{"formula": "Ba-doped, O-deficient tetragonal Hf0.5Zr0.5O2 (P42/nmc) with Ba on 3.12% of cation sites and compensating vacancies on 1.56% of O sites", "case": "lattice-matched to the polar phase's (111) plane under +1% biaxial strain, own minimum-energy orientation, cation disorder from a single Zr16Hf15BaO63 SQS", "xc": "r²SCAN+rVV10", "remark": "not checked against measurements; the tetragonal cell is distorted, and is tetragonal only on average", "shortest edge of the pseudocubic cell [Å]": 5.130, "middle edge of the pseudocubic cell [Å]": 5.144, "longest edge of the pseudocubic cell [Å]": 5.164}